Simulation summary

1. Sn2GeSe6 [C2/m], sheet, 1 layer: r²SCAN+D3(BJ) electron affinity (EA) 5.49 eV
2. Pb<sub>3</sub>SeTe<sub>2</sub> [I4/mmm, No. 139], (110)-oriented surface, 9.5 Å film: PBE0@PBE electron affinity (EA) 3.27 eV
3. Sr<sub>3</sub>P<sub>4</sub> [Fdd2, No. 43], (010)-oriented surface, 4.3 Å film: DFT-r2SCAN electron affinity (EA) 1.67 eV
4. PbO [Pmn21], sheet, 1 layer: PBE+D3(BJ) electron affinity (EA) 2.29 eV
5. AlGaInAs<sub>3</sub> [Imm2, No. 44], (010)-oriented surface, 4.1 Å film: PBE0@PBE electron affinity (EA) 3.17 eV
6. In2AsSb [R3m], (11-20) surface, 11.2 Å film: DFT-r2SCAN electron affinity (EA) 4.01 eV
7. Cd5MgS5Se [P31m], (10-10) surface, 6.2 Å film: DFT-PBEsol electron affinity (EA) 3.94 eV
8. alpha-Al<sub>2</sub>O<sub>3</sub>, (0001)-oriented surface, 6.6 Å film: PBE0@PBE electron affinity (EA) 1.22 eV [experiment: Al2O3 (amorphous): electron affinity 3 eV]
9. 2H-SiC, (10-10)-oriented surface, 13.3 Å film, hydrogen-capped: DFT-PBEsol electron affinity (EA) 2.48 eV
10. Sb<sub>2</sub>Se<sub>2</sub>Te [R3m, No. 160], two-dimensional crystal, 3 layers: PBE+D3(BJ) (remark: doubtful) electron affinity (EA) 4.21 eV
11. PtS [P42/mmc], (101) surface, 12.1 Å film: LAK electron affinity (EA) 4.70 eV
12. ordered Si<sub>0.5</sub>Sn<sub>0.5</sub> [P6<sub>3</sub>mc, No. 186], (10-10)-oriented surface, 7.4 Å film, hydrogen-capped: DFT-PBE electron affinity (EA) 3.63 eV
13. SiMoN2H4 [Amm2], sheet, 1 layer: DFT (LDA) electron affinity (EA) 4.77 eV
14. HgP<sub>4</sub> [P2<sub>1</sub>/c, No. 14], (010)-oriented surface, 10.4 Å film: DFT-PBEsol electron affinity (EA) 4.47 eV
15. pyrite-type NiS<sub>2</sub>, (110)-oriented surface, 3.9 Å film: revPBE electron affinity (EA) 5.17 eV
16. LiF [Fm-3m, No. 225], (110)-oriented surface, 15.6 Å film: DFT-PBE electron affinity (EA) 1.04 eV [experiment: LiF (Fm-3m): electron affinity 1 eV (nanostructure, 15 nm nanocrystalline film on Si(001), not epitaxial, (e)]